Simulation summary

r2SCAN run on H3La3N4 [R3m] finished: crystal density = 5.40 g/cm^3, decomposition energy (negative if stable) = 20 meV/atom, energy of cohesion = 4.83 eV per atom
r2SCAN run on Li5N3Zn2 [R3m] finished: crystal density = 3.06 g/cm^3, decomposition energy (negative if stable) = 79 meV/atom, energy of cohesion = 2.89 eV per atom
r²SCAN+rVV10 run on BeCu11InMg2Sn5Te20 [I-4] finished: crystal density = 5.83 g/cm^3, decomposition energy (negative if stable) = 28 meV/atom, energy of cohesion = 3.33 eV per atom, DOS at E_F = 0.05 per eV per atom
r2SCAN run on Cu8Y [Immm] finished: crystal density = 8.16 g/cm^3, decomposition energy (negative if stable) = 9 meV/atom, energy of cohesion = 4.04 eV per atom, DOS at E_F = 0.42 per eV per atom
r2SCAN run on CaCr3Li4O12 [I-42d] finished: crystal density = 3.06 g/cm^3, energy of cohesion = 4.85 eV per atom
r²SCAN+rVV10 run on CaMgO12Pb2Te2 [Cmm2] finished: crystal density = 6.81 g/cm^3, decomposition energy (negative if stable) = 28 meV/atom, energy of cohesion = 4.35 eV per atom
r2SCAN run on Li2Se12Ta7 [P-31m] finished: crystal density = 8.80 g/cm^3, decomposition energy (negative if stable) = 8 meV/atom, energy of cohesion = 5.25 eV per atom, DOS at E_F = 0.23 per eV per atom
r2SCAN run on Ta2OsAl3 [P63/mmc] finished: crystal density = 11.44 g/cm^3, decomposition energy (negative if stable) = -3 meV/atom, energy of cohesion = 6.27 eV per atom, DOS at E_F = 0.55 per eV per atom
r2SCAN run on N18O6Rb2Zr21 [P-62m] finished: crystal density = 6.58 g/cm^3, decomposition energy (negative if stable) = 26 meV/atom, energy of cohesion = 6.96 eV per atom, DOS at E_F = 0.14 per eV per atom
r²SCAN+rVV10 run on Al4As7In4Sb [P2221] finished: crystal density = 4.84 g/cm^3, energy of cohesion = 3.54 eV per atom
HSE06+D3 run on Mo13PdS26 [P-3] finished: crystal density = 5.33 g/cm^3, decomposition energy (negative if stable) = 28 meV/atom
r²SCAN+rVV10 run on Bi2Hf4Zn [I4/mmm] finished: crystal density = 11.87 g/cm^3, decomposition energy (negative if stable) = 87 meV/atom, energy of cohesion = 4.98 eV per atom, DOS at E_F = 0.62 per eV per atom
r2SCAN run on Ni6Pt5Ru [Pmmm] finished: crystal density = 15.16 g/cm^3, decomposition energy (negative if stable) = 58 meV/atom, energy of cohesion = 5.27 eV per atom, DOS at E_F = 1.00 per eV per atom
r2SCAN run on CaCu2Ge2K2Se6 [C2] finished: crystal density = 4.02 g/cm^3, decomposition energy (negative if stable) = 24 meV/atom, energy of cohesion = 3.56 eV per atom
r2SCAN run on Cs2TlInF6 [Fm-3m] finished: crystal density = 5.49 g/cm^3, decomposition energy (negative if stable) = -8 meV/atom, energy of cohesion = 3.88 eV per atom
r²SCAN+rVV10 run on Br4CdPb [P2/c] finished: crystal density = 5.77 g/cm^3, decomposition energy (negative if stable) = 43 meV/atom, energy of cohesion = 2.74 eV per atom
r2SCAN run on Sb2O3 [P21/c] finished: crystal density = 5.30 g/cm^3, decomposition energy (negative if stable) = 18 meV/atom, energy of cohesion = 4.11 eV per atom; vs measured: Sb2O3 (phase not stated): cohesive energy 4.0547 eV per atom (0 K); Sb2O3 (valentinite, Pccn): density 5.79 g/cm³
r2SCAN run on Ba3Nb6O26Si4 [P-62m] finished: crystal density = 4.55 g/cm^3, decomposition energy (negative if stable) = -14 meV/atom, energy of cohesion = 6.62 eV per atom
r2SCAN run on NbMo6S8 [P1] finished: crystal density = 5.45 g/cm^3, decomposition energy (negative if stable) = 22 meV/atom, energy of cohesion = 5.09 eV per atom
r²SCAN+rVV10 run on Nb21S43Ti2 [R3] finished: crystal density = 4.41 g/cm^3, decomposition energy (negative if stable) = 27 meV/atom, energy of cohesion = 5.58 eV per atom, DOS at E_F = 0.42 per eV per atom
PBEsol run on C7Cd3V14 [P-3m1] finished: crystal density = 6.70 g/cm^3, decomposition energy (negative if stable) = 34 meV/atom, DOS at E_F = 0.56 per eV per atom
r2SCAN run on Ge64Pd [R-3m] finished: crystal density = 5.34 g/cm^3, decomposition energy (negative if stable) = 30 meV/atom, energy of cohesion = 3.87 eV per atom
r2SCAN run on Sn2IrO6 [Pmma] finished: crystal density = 8.36 g/cm^3, decomposition energy (negative if stable) = 30 meV/atom, energy of cohesion = 4.94 eV per atom, DOS at E_F = 0.16 per eV per atom
r2SCAN run on LaCeN2 [R-3m] finished: crystal density = 7.33 g/cm^3, decomposition energy (negative if stable) = 0 meV/atom, energy of cohesion = 5.99 eV per atom, DOS at E_F = 0.59 per eV per atom
r2SCAN run on Bi3VMoSiO12 [P1] finished: crystal density = 6.86 g/cm^3, energy of cohesion = 5.14 eV per atom
r2SCAN run on LaN3Sr [Cmcm] finished: crystal density = 5.17 g/cm^3, decomposition energy (negative if stable) = 108 meV/atom, energy of cohesion = 4.92 eV per atom
r2SCAN run on BCSc [P63/mmc] finished: crystal density = 4.20 g/cm^3, decomposition energy (negative if stable) = 47 meV/atom, energy of cohesion = 6.60 eV per atom, DOS at E_F = 0.12 per eV per atom
r²SCANh run on C35Si37 [P3m1] finished: crystal density = 3.20 g/cm^3, decomposition energy (negative if stable) = 58 meV/atom
r²SCAN+rVV10 run on Sc4Si3Te [Cmcm] finished: crystal density = 4.10 g/cm^3, decomposition energy (negative if stable) = 17 meV/atom, energy of cohesion = 5.22 eV per atom, DOS at E_F = 0.48 per eV per atom
r2SCAN run on Ag15O42Ta14 [P-1] finished: crystal density = 9.26 g/cm^3, decomposition energy (negative if stable) = 64 meV/atom, energy of cohesion = 5.99 eV per atom, DOS at E_F = 0.14 per eV per atom
r2SCAN run on CsTb7Ni4Cu12Si14Sb2 [P4mm] finished: crystal density = 7.09 g/cm^3, decomposition energy (negative if stable) = 15 meV/atom, DOS at E_F = 0.29 per eV per atom
r²SCAN+rVV10 run on C3Hf4Sb2 [P-3m1] finished: crystal density = 10.68 g/cm^3, decomposition energy (negative if stable) = 6 meV/atom, energy of cohesion = 7.07 eV per atom, DOS at E_F = 0.15 per eV per atom